Relaxed structures from a DFT study of interstitial H near the interface of HfO2 on Ge(001)

They can include metastable forms and reference structures, such as a clean host or a free molecule. Learned potentials proposed many of the starting structures, and made any amorphous part.

A periodic cell (Ge88H5Hf37O86, charge +1), relaxed in HSE06:
216
Lattice="11.3521 0 0 0 11.3521 0 -0.0988 -0.4446 27.7928" pbc="T T T"
Ge 11.085 8.816 0.439
Ge 0.386 2.472 0.485
Ge 8.178 5.545 0.526
Ge 5.882 7.971 0.496
Ge 2.686 0.079 0.596
Ge 5.132 3.262 0.67
Ge 3.326 5.032 0.657
Ge 8.778 11.332 0.674
Ge 9.837 7.049 1.677
Ge 7.093 9.81 1.716
Ge 4.224 1.397 1.938
Ge 1.484 4.116 1.945
Ge 6.957 4.125 2.045
Ge 4.23 6.916 1.95
Ge 1.315 9.929 1.955
Ge 10.109 1.416 2.059
Ge 11.307 5.631 3.152
Ge 8.498 8.435 3.245
Ge 5.685 11.243 3.2
Ge 8.52 2.771 3.349
Ge 2.791 8.438 3.252
Ge 2.8 2.699 3.448
Ge 5.66 5.62 3.468
Ge 0.025 11.281 3.508
Ge 7.099 1.279 4.688
Ge 9.933 4.249 4.707
Ge 1.378 6.995 4.654
Ge 4.251 9.86 4.674
Ge 4.231 4.154 4.802
Ge 7.105 7.073 4.771
Ge 9.885 9.818 4.757
Ge 1.429 1.338 4.903
Ge 5.696 2.717 6.131
Ge 2.791 5.605 6.126
Ge -0.01 8.398 6.117
Ge 8.487 -0.092 6.153
Ge 11.323 2.813 6.185
Ge 8.523 5.644 6.162
Ge 5.657 8.473 6.154
Ge 2.883 11.244 6.202
Ge 7.097 4.172 7.537
Ge 4.209 7.03 7.538
Ge 1.41 9.81 7.548
Ge 4.303 1.334 7.6
Ge 9.898 1.35 7.566
Ge 1.415 4.217 7.593
Ge 9.95 7.028 7.598
Ge 7.087 9.872 7.589
Ge -0.007 -0.099 8.938
Ge 5.638 5.593 8.924
Ge 5.697 -0.082 9.026
Ge 2.857 2.778 8.971
Ge 8.512 2.791 8.989
Ge 0.005 5.615 9.018
Ge 2.796 8.41 8.998
Ge 8.548 8.486 8.991
Ge 1.415 1.327 10.322
Ge 7.083 7.029 10.287
Ge 7.121 1.359 10.41
Ge 4.237 4.218 10.421
Ge 9.973 4.173 10.418
Ge 4.229 9.836 10.375
Ge 1.369 7.041 10.476
Ge 9.979 9.882 10.47
Ge 8.533 5.687 11.704
Ge 5.661 8.392 11.725
Ge 2.811 -0.068 11.751
Ge 0.048 2.691 11.803
Ge 5.675 2.767 11.788
Ge 8.606 0.025 11.852
Ge 2.748 5.579 11.866
Ge 0.016 8.472 11.982
Ge 7.079 9.921 13.044
Ge 7.269 4.114 13.062
Ge 4.172 1.388 13.162
Ge 4.233 6.985 13.188
Ge 1.329 4.153 13.303
Ge 9.882 6.999 13.329
Ge 10.044 1.359 13.389
Ge 1.495 9.954 13.361
Ge 5.9 5.626 14.294
Ge 5.579 -0.12 14.408
Ge 9.06 3.291 14.534
Ge 10.781 5.075 14.516
Ge 8.165 8.346 14.528
Ge 3.303 8.783 14.576
Ge 2.621 2.554 14.681
O 6.758 7.198 14.715
Ge 0.249 0.134 14.914
O 4.5 10.025 15.21
H 6.387 0.567 15.523
O 1.471 1.369 15.512
H 0.699 8.557 15.718
H 11.216 5.355 15.942
O 5.866 5.171 16.004
O 3.504 2.812 16.15
O 8.534 2.998 16.188
O 2.857 8.417 16.204
O 7.961 8.763 16.241
O 3.056 5.597 16.356
O 10.887 10.873 16.372
O 0.38 8.139 16.517
O 8.442 5.866 16.708
Hf 6.591 7.08 16.869
O 4.361 0.584 17.398
Hf 7.417 4.112 17.449
Hf 1.953 6.922 17.371
O 5.021 8.023 17.361
O 2.152 10.651 17.416
O 8.216 0.44 17.543
O 5.729 2.977 17.52
Hf 4.134 9.823 17.521
Hf 3.974 4.344 17.574
Hf 2.455 1.304 17.694
O 0.23 5.865 17.901
Hf 6.291 1.069 18.004
O 6.183 10.305 17.958
O 2.127 3.325 18.098
Hf 0.339 9.838 18.058
Hf 8.239 9.771 18.121
Hf 9.66 6.563 18.264
O 10.007 8.52 18.305
O 5.802 5.577 18.36
O 0.477 1.116 18.582
Hf 9.749 1.474 18.596
O 7.659 7.641 18.582
O 1.845 8.324 18.84
O 7.973 2.623 18.924
O 10.401 3.497 18.904
O 2.772 5.652 18.879
O 8.219 5.154 19.004
O 9.882 10.782 19.071
Hf 0.837 4.324 19.23
O 4.02 9.869 19.558
O 2.876 1.134 19.753
O 5.75 0.889 19.886
O 4.224 3.738 19.865
Hf 6.71 6.391 19.957
O 0.857 10.289 19.97
O 7.667 10.129 20.073
O 10.13 6.107 20.215
Hf 8.993 3.947 20.492
O 9.934 1.494 20.649
O 5.945 8.128 20.554
Hf 1.039 0.872 20.697
Hf 2.448 9.115 20.707
Hf 5.724 10.217 20.691
O 1.181 2.922 20.756
Hf 3.356 5.417 20.833
Hf 4.424 2.057 20.889
O 1.185 5.46 20.981
Hf 9.354 10.495 21.128
O 7.776 5.38 21.346
O 3.316 7.338 21.32
O 5.306 5.756 21.496
O 10.39 3.93 21.944
Hf 10.967 6.745 21.936
O 9.461 8.629 21.888
O 2.012 10.838 22.02
O 7.995 3.018 22.099
O 0.855 8.341 22.06
O 4.146 9.54 22.052
O 10.91 -0.131 22.28
O 5.379 0.333 22.284
O 8.271 0.225 22.43
O 3.147 1.754 22.43
Hf 5.104 7.74 22.413
O 5.299 3.105 22.503
O 2.99 4.393 22.511
Hf 0.973 3.9 22.59
O 6.708 9.279 22.711
Hf 9.625 1.92 22.798
Hf 6.694 4.499 22.806
Hf 3.6 -0.109 23.328
O 0.334 2.059 23.357
O 9.525 6.475 23.357
O 6.742 6.748 23.358
Hf 0.598 9.874 23.404
O 0.634 5.735 23.498
Hf 8.343 8.213 23.64
Hf 6.722 -0.186 23.845
Hf 3.808 3.22 23.941
O 4.578 7.498 24.345
O 2.423 9.824 24.286
O 9.509 3.401 24.448
O 10.322 9.067 24.393
O 9.372 0.968 24.645
O 1.823 3.689 24.642
O 7.364 4.633 24.726
O 4.899 4.743 24.656
O 4.963 10.451 24.665
O 3.067 1.399 24.881
O 6.793 1.611 24.857
O 7.973 9.899 24.893
O 0.314 -0.163 25.099
Hf 9.328 5.399 25.058
Hf 1.087 1.721 25.22
Hf 6.079 6.327 25.287
Hf 1.423 5.716 25.44
O 8.105 7.045 25.451
Hf 3.632 8.85 25.588
Hf 9.745 10.596 25.591
Hf 8.354 2.365 25.742
O 2.155 7.505 25.714
O 10.975 5.722 26.142
O 11.115 2.413 26.649
O 5.22 7.818 26.66
O 2.605 4.922 26.88
H 0.314 8.001 26.924
O 8.544 0.553 27.008
H 5.501 2.427 27.048
O 8.621 4.128 26.954
O 3.343 9.958 27.235
O 1.553 0.897 27.579
O 6.71 6.08 27.604
O 9.875 9.745 27.585

A periodic cell (Ge88H5Hf37O86, charge +1), relaxed in HSE06:
216
Lattice="11.3521 0 0 0 11.3521 0 -0.0988 -0.4446 27.7928" pbc="T T T"
Ge 0.357 2.427 0.486
Ge 8.169 5.505 0.524
Ge 5.886 7.924 0.512
Ge 11.103 8.741 0.475
Ge 2.657 0.06 0.61
Ge 5.101 3.215 0.648
Ge 3.295 4.983 0.638
Ge 8.819 11.24 0.68
Ge 9.821 6.999 1.695
Ge 7.088 9.768 1.721
Ge 4.202 1.366 1.945
Ge 1.456 4.078 1.941
Ge 4.203 6.867 1.935
Ge 6.931 4.072 2.022
Ge 1.306 9.892 1.974
Ge 10.097 1.362 2.075
Ge 11.281 5.582 3.164
Ge 5.665 11.205 3.198
Ge 8.487 2.719 3.342
Ge 2.772 8.389 3.257
Ge 8.477 8.389 3.256
Ge 2.769 2.659 3.45
Ge 5.633 5.567 3.453
Ge 0.011 11.233 3.527
Ge 7.07 1.239 4.696
Ge 9.898 4.198 4.704
Ge 1.347 6.952 4.663
Ge 4.229 9.814 4.668
Ge 4.201 4.114 4.802
Ge 7.07 7.024 4.766
Ge 9.86 9.773 4.766
Ge 1.408 1.298 4.912
Ge 5.658 2.675 6.139
Ge 2.759 5.561 6.131
Ge 11.302 8.348 6.135
Ge 5.622 8.426 6.147
Ge 11.287 2.766 6.182
Ge 8.487 5.593 6.158
Ge 2.858 11.193 6.201
Ge 8.461 11.216 6.156
Ge 7.057 4.139 7.544
Ge 4.17 6.993 7.539
Ge 1.378 9.765 7.549
Ge 4.267 1.281 7.605
Ge 9.869 1.308 7.57
Ge 1.372 4.169 7.59
Ge 9.894 6.977 7.613
Ge 7.048 9.828 7.576
Ge 5.592 5.561 8.931
Ge 11.312 11.205 8.941
Ge 5.674 -0.13 9.025
Ge 2.803 2.718 8.964
Ge 8.476 2.751 8.984
Ge -0.033 5.568 9.02
Ge 2.759 8.369 9.004
Ge 8.466 8.43 8.998
Ge 1.384 1.264 10.342
Ge 6.984 7.011 10.341
Ge 7.09 1.323 10.407
Ge 9.932 4.126 10.421
Ge 4.181 4.167 10.394
Ge 4.208 9.789 10.374
Ge 9.911 9.831 10.437
Ge 1.33 6.994 10.476
Ge 8.469 5.646 11.689
Ge 2.834 -0.106 11.757
Ge 8.563 -0.03 11.84
Ge -0.005 2.626 11.807
Ge 5.619 2.731 11.759
Ge 5.555 8.367 11.828
Ge 2.707 5.515 11.855
Ge 11.291 8.431 11.939
Ge 7.188 4.087 13.037
Ge 7.003 9.943 13.068
Ge 4.188 1.353 13.182
Ge 1.278 4.099 13.285
Ge 4.098 6.918 13.278
Ge 9.812 6.952 13.307
Ge 1.435 9.924 13.264
Ge 9.99 1.295 13.396
Ge 5.865 5.621 14.313
Ge 5.58 -0.092 14.517
Ge 8.982 3.244 14.474
Ge 10.712 5 14.477
Ge 8.121 8.363 14.502
Ge 2.62 2.536 14.652
O 6.721 7.201 14.709
Ge 2.618 8.315 14.661
Ge 0.291 0.074 14.836
O 1.169 7.177 15.192
H 0.368 7.715 15.196
O 4.549 10.125 15.334
H 6.473 0.729 15.495
O 1.503 1.314 15.454
H 11.067 5.16 15.941
O 5.925 5.185 16.031
O 8.464 3.027 16.148
O 3.446 2.863 16.16
O 7.909 8.808 16.22
O 11.074 10.497 16.181
O 3.229 5.692 16.413
O 2.772 8.583 16.382
O 8.47 5.935 16.687
Hf 6.59 7.143 16.857
O 4.42 0.71 17.441
Hf 7.441 4.178 17.416
Hf 2.034 6.921 17.393
O 5.041 8.079 17.387
Hf 4.2 9.934 17.377
O 2.242 10.75 17.486
O 8.321 0.471 17.561
O 5.75 3.046 17.552
Hf 4.025 4.356 17.613
Hf 2.464 1.387 17.68
O 0.267 5.954 17.807
O 10.187 8.568 17.938
Hf 6.358 1.137 18.005
O 6.254 10.377 18.008
O 0.36 1.085 18.149
O 2.129 3.411 18.133
Hf 8.295 9.809 18.102
Hf 0.417 10.094 18.134
Hf 9.689 6.65 18.201
O 5.827 5.647 18.377
O 7.755 7.713 18.584
Hf 9.81 1.485 18.654
O 1.662 8.421 18.834
O 8.001 2.665 18.93
O 10.431 3.516 18.934
O 2.79 5.73 18.905
O 8.257 5.21 18.976
O 9.937 10.734 19.133
Hf 0.831 4.411 19.237
O 4.038 9.907 19.517
O 2.855 1.248 19.762
O 5.782 0.96 19.89
O 4.251 3.802 19.881
Hf 6.757 6.454 19.944
O 1 10.598 20.014
O 10.184 6.189 20.147
O 7.721 10.176 20.085
Hf 8.983 3.989 20.455
O 5.995 8.18 20.545
Hf 2.476 9.199 20.646
Hf 5.739 10.266 20.611
O 10.043 1.466 20.718
O 1.202 3.023 20.743
Hf 4.421 2.091 20.867
Hf 3.372 5.478 20.851
O 1.192 5.531 20.992
Hf 1.216 0.992 21.09
Hf 9.404 10.523 21.174
O 7.799 5.422 21.329
O 3.354 7.408 21.277
O 5.327 5.796 21.491
O 10.369 3.995 21.927
Hf 10.938 6.809 21.908
O 9.481 8.615 21.885
O 0.874 8.355 21.983
O 4.215 9.599 22.016
O 7.98 3.047 22.058
O 2.075 10.776 22.137
O 5.409 0.384 22.304
O 3.049 1.713 22.335
O 10.968 -0.26 22.361
Hf 5.136 7.802 22.4
O 8.327 0.286 22.468
O 2.977 4.448 22.53
O 5.245 3.121 22.558
Hf 0.94 4 22.57
O 6.757 9.302 22.741
Hf 9.6 1.965 22.799
Hf 6.69 4.524 22.764
O 0.405 2.008 23.156
O 9.511 6.471 23.349
O 6.744 6.776 23.341
Hf 3.664 -0.114 23.369
Hf 0.673 9.766 23.446
O 0.636 5.822 23.498
Hf 8.355 8.212 23.648
Hf 6.761 -0.176 23.846
Hf 3.755 3.286 23.963
O 4.593 7.513 24.331
O 2.526 9.754 24.29
O 9.563 3.414 24.436
O 10.387 8.982 24.429
O 1.71 3.691 24.604
O 9.652 0.978 24.666
O 7.342 4.687 24.654
O 5.022 10.498 24.708
O 3.001 1.43 24.831
O 4.824 4.748 24.753
O 7.045 1.576 24.885
O 8.067 9.937 24.87
Hf 9.294 5.413 25.049
O 0.44 -0.253 25.123
Hf 0.999 1.69 25.135
Hf 6.073 6.335 25.273
Hf 1.387 5.714 25.449
O 8.093 7.068 25.456
Hf 3.647 8.81 25.64
Hf 9.842 10.539 25.598
Hf 8.589 2.283 25.832
O 2.173 7.478 25.768
O 10.941 5.719 26.14
O 11.031 2.332 26.639
O 5.24 7.798 26.672
O 8.616 4.118 26.923
O 2.535 4.84 26.865
O 8.649 0.471 27.009
H 5.461 2.367 27.028
H 0.36 7.921 26.979
O 3.335 9.953 27.249
O 1.525 0.874 27.58
O 6.713 6.047 27.598
O 9.912 9.663 27.585

A periodic cell (Ge88H5Hf37O86, net moment 1 μB), relaxed in HSE06:
216
Lattice="11.3521 0 0 0 11.3521 0 -0.0988 -0.4446 27.7928" pbc="T T T"
Ge 11.074 8.838 0.409
Ge 0.422 2.476 0.491
Ge 8.19 5.543 0.517
Ge 5.888 7.975 0.488
Ge 8.758 0.015 0.648
Ge 2.712 0.057 0.598
Ge 5.139 3.259 0.668
Ge 3.336 5.036 0.67
Ge 9.849 7.055 1.657
Ge 7.1 9.819 1.706
Ge 4.234 1.393 1.941
Ge 1.318 9.918 1.942
Ge 10.113 1.422 2.041
Ge 1.503 4.112 1.963
Ge 6.967 4.122 2.039
Ge 4.244 6.918 1.954
Ge 11.315 5.636 3.143
Ge 2.788 8.43 3.249
Ge 8.505 8.436 3.23
Ge 5.692 11.239 3.2
Ge 8.525 2.764 3.344
Ge 2.813 2.691 3.457
Ge 5.671 5.615 3.466
Ge 0.026 11.279 3.488
Ge 7.104 1.273 4.69
Ge 9.937 4.252 4.69
Ge 1.381 6.992 4.661
Ge 9.89 9.815 4.747
Ge 4.248 9.856 4.665
Ge 4.242 4.15 4.805
Ge 7.114 7.073 4.763
Ge 1.427 1.329 4.895
Ge 5.698 2.709 6.136
Ge 2.797 5.596 6.129
Ge -0.014 8.397 6.123
Ge 5.655 8.467 6.14
Ge 11.32 2.814 6.167
Ge 8.531 5.638 6.151
Ge 2.879 11.235 6.197
Ge 8.49 11.248 6.153
Ge 7.107 4.169 7.528
Ge 4.219 7.024 7.537
Ge 4.294 1.322 7.6
Ge 9.897 1.355 7.551
Ge 1.41 4.206 7.587
Ge 9.945 7.017 7.601
Ge 1.408 9.811 7.552
Ge 7.081 9.856 7.585
Ge -0.01 -0.078 8.93
Ge 5.662 5.59 8.918
Ge 5.694 -0.095 9.023
Ge 2.844 2.766 8.968
Ge 8.508 2.783 8.986
Ge 0.007 5.605 9.018
Ge 2.796 8.399 8.992
Ge 8.526 8.46 8.994
Ge 1.399 1.335 10.347
Ge 7.083 7.004 10.337
Ge 7.11 1.354 10.409
Ge 4.251 4.21 10.385
Ge 9.966 4.163 10.416
Ge 4.226 9.822 10.371
Ge 9.953 9.896 10.423
Ge 1.373 7.031 10.474
Ge 2.794 -0.095 11.743
Ge 8.573 0.002 11.846
Ge -0.002 2.688 11.836
Ge 5.649 2.751 11.781
Ge 2.783 5.555 11.835
Ge 8.541 5.635 11.751
Ge 5.625 8.367 11.752
Ge -0.017 8.499 11.912
Ge 7.045 9.899 13.05
Ge 7.25 4.064 13.1
Ge 4.153 1.358 13.15
Ge 4.199 6.962 13.235
Ge 1.373 4.129 13.263
Ge 9.89 7.044 13.284
Ge 1.474 9.908 13.321
Ge 10.039 1.29 13.412
Ge 5.914 5.634 14.292
Ge 5.499 -0.188 14.41
Ge 0.098 5.718 14.55
Ge 8.192 8.367 14.529
Ge 9.028 3.197 14.581
Ge 3.175 8.719 14.627
Ge 2.622 2.525 14.679
O 6.793 7.205 14.678
Ge 0.277 0.056 14.901
H 1.171 6.75 14.935
O 4.357 10.008 15.195
H 6.313 0.464 15.543
O 1.472 1.329 15.5
H 10.847 5.056 15.77
O 5.886 5.186 15.996
O 3.502 2.835 16.13
O 2.592 8.456 16.236
O 8.002 8.804 16.235
O 8.641 2.998 16.28
O 10.894 10.76 16.32
O 3.032 5.627 16.39
O 8.457 5.93 16.687
Hf 6.58 7.107 16.837
O -0.01 7.898 17.032
O 4.977 8.092 17.138
O 4.308 0.536 17.329
Hf 1.811 6.887 17.424
O 8.066 0.491 17.504
O 5.754 3.021 17.507
Hf 7.459 4.184 17.473
Hf 4.01 9.81 17.541
O 2.065 10.641 17.533
Hf 3.955 4.373 17.577
Hf 2.398 1.299 17.721
O 0.239 5.621 17.891
Hf 6.189 1.096 17.964
Hf 0.231 9.696 18.046
O 2.175 3.318 18.121
Hf 9.819 6.7 18.18
Hf 8.154 9.807 18.159
O 6.087 10.285 18.202
O 5.818 5.619 18.347
Hf 9.708 1.539 18.538
O 7.567 7.712 18.517
O 0.471 1.2 18.574
O 9.828 8.606 18.818
O 2.762 5.662 18.907
O 1.833 8.309 18.895
O 9.84 10.881 18.858
O 8.01 2.714 18.97
O 10.428 3.467 18.97
O 8.291 5.255 18.972
Hf 0.872 4.274 19.291
O 3.933 9.862 19.556
O 2.863 1.119 19.751
O 5.723 0.971 19.857
O 4.228 3.763 19.868
Hf 6.754 6.439 19.923
O 0.591 10.216 20.054
O 7.727 10.186 20.131
O 10.228 6.113 20.172
Hf 9.041 4.033 20.467
O 5.95 8.164 20.518
O 10.047 1.367 20.609
Hf 5.718 10.239 20.557
Hf 0.979 0.853 20.658
Hf 2.403 9.098 20.741
O 1.231 2.874 20.823
Hf 4.41 2.089 20.897
Hf 3.381 5.436 20.855
O 1.227 5.44 21.019
Hf 9.547 10.411 20.976
O 7.821 5.441 21.33
O 3.332 7.359 21.339
O 5.348 5.787 21.466
O 10.437 3.912 21.915
Hf 10.972 6.75 21.932
O 9.534 8.587 21.904
O 4.171 9.556 22.021
O 2.011 10.839 21.986
O 8.048 3.028 22.051
O 0.888 8.325 22.127
O 5.424 0.321 22.215
O 10.907 -0.124 22.353
O 8.365 0.152 22.369
Hf 5.154 7.767 22.4
O 3.209 1.748 22.476
O 5.33 3.146 22.493
O 3.028 4.389 22.532
Hf 1.002 3.897 22.621
Hf 9.66 1.856 22.742
O 6.747 9.219 22.733
Hf 6.756 4.505 22.765
Hf 3.645 -0.125 23.288
O 0.345 2.063 23.392
O 9.533 6.449 23.353
O 6.757 6.702 23.369
Hf 0.602 9.884 23.441
O 0.633 5.729 23.52
Hf 8.382 8.211 23.643
Hf 6.796 -0.194 23.733
Hf 3.85 3.21 23.969
O 4.602 7.499 24.331
O 2.438 9.868 24.295
O 9.54 3.41 24.427
O 10.333 9.071 24.429
O 9.308 0.99 24.622
O 4.996 10.435 24.615
O 6.736 1.617 24.75
O 1.865 3.701 24.663
O 7.38 4.559 24.72
O 4.888 4.732 24.762
O 3.102 1.408 24.912
O 7.98 9.897 24.885
O 0.299 -0.14 25.128
Hf 9.364 5.388 25.058
Hf 1.129 1.728 25.228
Hf 6.081 6.311 25.282
Hf 1.445 5.736 25.441
O 8.12 7.01 25.455
Hf 8.264 2.436 25.636
Hf 3.675 8.875 25.558
Hf 9.722 10.636 25.582
O 2.184 7.528 25.687
O 10.994 5.747 26.152
O 11.202 2.464 26.663
O 5.237 7.815 26.652
O 8.625 4.127 26.947
O 2.588 4.963 26.921
H 0.303 8.035 26.891
O 8.51 0.584 26.988
H 5.507 2.416 27.047
O 3.39 9.95 27.241
O 1.572 0.876 27.605
O 6.714 6.078 27.62
O 9.86 9.77 27.58

A periodic cell (Ge88H5Hf37O86, charge -1), relaxed in HSE06:
216
Lattice="11.3521 0 0 0 11.3521 0 -0.0988 -0.4446 27.7928" pbc="T T T"
Ge 11.081 8.858 0.42
Ge 0.446 2.489 0.496
Ge 8.202 5.553 0.52
Ge 5.901 7.984 0.488
Ge 2.728 0.066 0.605
Ge 8.765 0.037 0.654
Ge 5.157 3.272 0.677
Ge 3.35 5.051 0.667
Ge 9.86 7.067 1.668
Ge 7.113 9.831 1.714
Ge 4.253 1.402 1.948
Ge 10.13 1.44 2.045
Ge 1.523 4.126 1.971
Ge 4.259 6.93 1.96
Ge 1.332 9.931 1.953
Ge 6.985 4.135 2.051
Ge 11.33 5.645 3.159
Ge 8.519 8.45 3.243
Ge 5.709 11.25 3.217
Ge 2.806 8.443 3.264
Ge 8.548 2.781 3.361
Ge 0.042 -0.056 3.499
Ge 2.838 2.707 3.467
Ge 5.685 5.627 3.477
Ge 7.125 1.288 4.704
Ge 9.958 4.263 4.723
Ge 1.4 7 4.674
Ge 4.268 9.867 4.69
Ge 4.26 4.164 4.827
Ge 7.131 7.083 4.775
Ge 9.909 9.83 4.761
Ge 1.452 1.345 4.905
Ge 0.008 8.408 6.135
Ge 2.901 -0.095 6.221
Ge 8.51 -0.089 6.17
Ge 5.723 2.725 6.156
Ge 0.004 2.822 6.197
Ge 2.807 5.606 6.156
Ge 8.546 5.658 6.179
Ge 5.673 8.466 6.163
Ge 4.322 1.344 7.627
Ge 9.927 1.36 7.575
Ge 1.433 4.216 7.635
Ge 7.12 4.189 7.561
Ge 4.232 7.027 7.568
Ge 9.973 7.035 7.626
Ge 1.43 9.82 7.568
Ge 7.105 9.86 7.597
Ge 0.008 -0.092 8.962
Ge 5.714 -0.1 9.033
Ge 2.893 2.793 9.02
Ge 8.548 2.806 8.998
Ge 5.652 5.585 8.969
Ge 2.808 8.412 9.018
Ge 8.557 8.479 9.021
Ge 0.012 5.615 9.063
Ge 1.432 1.332 10.347
Ge 7.094 7.029 10.336
Ge 7.157 1.35 10.381
Ge 4.244 9.832 10.4
Ge 4.269 4.217 10.502
Ge 9.955 4.194 10.481
Ge 1.407 7.026 10.509
Ge 9.986 9.886 10.494
Ge 2.819 -0.08 11.774
Ge 0.069 2.714 11.825
Ge 5.784 2.75 11.805
Ge 8.487 5.673 11.807
Ge 5.686 8.415 11.768
Ge 8.632 0.065 11.869
Ge 2.867 5.692 11.954
Ge 0.014 8.455 11.984
Ge 4.214 1.389 13.146
Ge 7.101 9.962 13.052
Ge 7.186 4.182 13.242
Ge 1.387 4.183 13.282
Ge 10.083 1.382 13.421
Ge 4.538 6.93 13.381
Ge 9.862 7.029 13.361
Ge 1.517 9.9 13.354
Ge 5.507 -0.19 14.43
Ge 5.119 4.715 14.417
Ge 10.814 5.093 14.496
Ge 8.122 8.369 14.534
Ge 9.078 3.309 14.588
Ge 3.265 8.674 14.59
Ge 2.724 2.594 14.674
O 6.686 7.338 14.689
Ge 0.312 0.105 14.895
O 4.394 9.984 15.245
H 3.034 5.53 15.446
O 1.538 1.341 15.515
H 6.313 0.472 15.571
H 11.254 5.37 15.925
O 5.723 5.098 16.113
O 3.511 2.794 16.227
O 2.599 8.353 16.181
O 8.691 2.998 16.312
O 8.085 8.817 16.262
O 10.9 10.848 16.331
O 2.878 5.538 16.393
O 8.381 5.884 16.659
Hf 6.539 7.039 16.696
O -0.025 7.962 17.038
O 4.94 7.993 17.227
O 4.288 0.48 17.324
O 8.04 0.471 17.493
Hf 7.46 4.149 17.467
Hf 1.721 6.986 17.476
Hf 4.008 9.743 17.538
O 2.061 10.594 17.524
O 5.746 2.956 17.587
Hf 2.39 1.281 17.65
Hf 4.053 4.284 17.7
Hf 6.158 1.016 17.939
O 0.2 5.68 17.957
Hf 0.193 9.781 18.044
Hf 8.134 9.769 18.135
O 2.181 3.294 18.152
Hf 9.742 6.729 18.206
O 6.072 10.228 18.195
O 5.784 5.529 18.424
Hf 9.691 1.546 18.482
O 7.572 7.661 18.457
O 0.471 1.167 18.551
O 9.816 10.891 18.824
O 2.791 5.672 18.854
O 1.81 8.32 18.934
O 9.817 8.618 18.872
O 8.032 2.707 18.994
O 10.44 3.458 18.963
O 8.304 5.237 18.951
Hf 0.872 4.262 19.273
O 3.926 9.848 19.564
O 2.859 1.11 19.738
O 5.718 0.932 19.845
O 4.212 3.747 19.834
Hf 6.749 6.434 19.89
O 0.554 10.23 20.068
O 7.723 10.171 20.128
O 10.167 6.151 20.193
Hf 9.032 4.018 20.461
O 5.944 8.15 20.511
Hf 0.982 0.866 20.63
O 10.055 1.353 20.586
Hf 5.721 10.219 20.563
O 1.229 2.883 20.817
Hf 3.368 5.458 20.829
Hf 2.401 9.118 20.768
Hf 4.402 2.055 20.872
Hf 9.555 10.415 20.942
O 1.215 5.456 20.987
O 7.784 5.411 21.306
O 3.314 7.364 21.345
O 5.323 5.785 21.47
O 10.433 3.9 21.903
Hf 10.958 6.775 21.926
O 9.54 8.598 21.912
O 4.162 9.549 22.035
O 2.003 10.851 21.988
O 8.049 3.021 22.065
O 0.886 8.342 22.139
O 5.413 0.321 22.207
O 10.887 -0.116 22.363
O 8.356 0.154 22.352
O 5.323 3.138 22.447
Hf 5.155 7.755 22.395
O 3.21 1.745 22.46
O 3.019 4.386 22.492
Hf 0.992 3.908 22.61
Hf 9.667 1.845 22.726
O 6.739 9.223 22.721
Hf 6.736 4.499 22.762
Hf 3.641 -0.122 23.293
O 9.528 6.456 23.346
O 0.349 2.074 23.393
O 6.766 6.703 23.36
Hf 0.587 9.901 23.449
O 0.632 5.738 23.508
Hf 8.38 8.223 23.635
Hf 6.802 -0.175 23.717
Hf 3.85 3.212 23.93
O 4.614 7.506 24.331
O 2.429 9.884 24.306
O 9.561 3.423 24.432
O 10.327 9.083 24.44
O 9.28 1.002 24.61
O 1.879 3.715 24.644
O 4.996 10.441 24.612
O 6.716 1.636 24.729
O 7.394 4.551 24.723
O 4.921 4.737 24.679
O 3.108 1.419 24.897
O 7.972 9.908 24.875
O 0.284 -0.116 25.131
Hf 9.375 5.395 25.054
Hf 1.136 1.743 25.228
Hf 6.095 6.319 25.276
Hf 1.456 5.743 25.433
O 8.119 7.017 25.445
Hf 8.246 2.469 25.613
Hf 3.684 8.887 25.556
Hf 9.707 10.656 25.585
O 2.195 7.533 25.672
O 11.006 5.758 26.143
O 5.244 7.818 26.648
O 11.239 2.493 26.667
O 8.635 4.14 26.944
O 2.618 4.973 26.904
H 0.303 8.051 26.899
O 8.508 0.599 26.985
H 5.527 2.438 27.052
O 3.398 9.956 27.239
O 1.589 0.882 27.603
O 6.724 6.083 27.612
O 9.864 9.789 27.58
